Simulation summary

Task: estimate the r2SCAN+U result for MnRhSnO6 (space group P42nm).
Answer: Bader volume averaged over Mn sites 6.9 Å^3, Bader volume averaged over Rh sites 10.8 Å^3, Bader volume averaged over Sn sites 9.6 Å^3 and Bader volume averaged over O sites 11.4 Å^3

Q: What does r2SCAN give for YMg3Pd (space group P21/m)?
A: The Bader volume averaged over Y sites is 18.6 Å^3, the Bader volume averaged over Mg sites is 15.7 Å^3 and the Bader volume averaged over Pd sites is 45.8 Å^3.

Task: estimate the r2SCAN result for Y2CoGa4Ge2 (space group I4/mmm).
Answer: Bader volume averaged over Y sites 15.9 Å^3, Bader volume averaged over Co sites 13.9 Å^3, Bader volume averaged over Ga sites 16.2 Å^3 and Bader volume averaged over Ge sites 27.6 Å^3

Q: What does r2SCAN give for Co5Si (space group Cmmm)?
A: The Bader volume averaged over Co sites is 10.8 Å^3 and the Bader volume averaged over Si sites is 11.1 Å^3.

Q: What does r2SCAN give for Y4Pt3Sn (space group Pmm2)?
A: The Bader volume averaged over Y sites is 15.8 Å^3, the Bader volume averaged over Pt sites is 30.8 Å^3 and the Bader volume averaged over Sn sites is 32.0 Å^3.

Q: What does r2SCAN give for BiPd6O8 (space group Fm-3m)?
A: The Bader volume averaged over Bi sites is 15.2 Å^3, the Bader volume averaged over Pd sites is 20.1 Å^3 and the Bader volume averaged over O sites is 10.5 Å^3.

Q: What does r2SCAN+rVV10 give for BaLa2S4 (space group Cmcm)?
A: The Bader volume averaged over Ba sites is 27.1 Å^3, the Bader volume averaged over La sites is 21.4 Å^3 and the Bader volume averaged over S sites is 33.4 Å^3.

Q: What does r2SCAN give for Sc6Cu5Au (space group Cmmm)?
A: The Bader volume averaged over Sc sites is 11.5 Å^3, the Bader volume averaged over Cu sites is 22.2 Å^3 and the Bader volume averaged over Au sites is 28.8 Å^3.

Q: What does r2SCAN give for Ca2TeO5 (space group P21/c)?
A: The Bader volume averaged over Ca sites is 12.0 Å^3, the Bader volume averaged over Te sites is 8.6 Å^3 and the Bader volume averaged over O sites is 14.5 Å^3.

Task: estimate the r2SCAN+rVV10 result for C17H13N3OS (space group P21/m).
Answer: Bader volume averaged over C sites 9.5 Å^3, Bader volume averaged over H sites 6.9 Å^3, Bader volume averaged over O sites 14.4 Å^3, Bader volume averaged over N sites 17.7 Å^3 and Bader volume averaged over S sites 24.7 Å^3

Task: estimate the r2SCAN result for Ti6VBi (space group Amm2).
Answer: Bader volume averaged over Ti sites 15.5 Å^3, Bader volume averaged over V sites 21.0 Å^3 and Bader volume averaged over Bi sites 30.2 Å^3

Task: estimate the r2SCAN result for BaSc2Pt2 (space group I4/mmm).
Answer: Bader volume averaged over Ba sites 26.8 Å^3, Bader volume averaged over Sc sites 12.5 Å^3 and Bader volume averaged over Pt sites 35.2 Å^3

Task: estimate the r2SCAN result for Sr3Pt2Ga9 (space group Immm).
Answer: Bader volume averaged over Sr sites 18.2 Å^3, Bader volume averaged over Pt sites 25.4 Å^3 and Bader volume averaged over Ga sites 20.0 Å^3

Q: What does r2SCAN give for LuTiSi (space group P4/nmm)?
A: The Bader volume averaged over Lu sites is 16.3 Å^3, the Bader volume averaged over Ti sites is 13.4 Å^3 and the Bader volume averaged over Si sites is 28.7 Å^3.

Task: estimate the r2SCAN+U result for Fe2(SeO3)3 (space group P63/m).
Answer: Bader volume averaged over Fe sites 7.8 Å^3, Bader volume averaged over Se sites 17.1 Å^3 and Bader volume averaged over O sites 14.6 Å^3

Task: estimate the r2SCAN result for PuCu2Si2 (space group I4/mmm).
Answer: Bader volume averaged over Pu sites 19.8 Å^3, Bader volume averaged over Cu sites 13.5 Å^3 and Bader volume averaged over Si sites 16.2 Å^3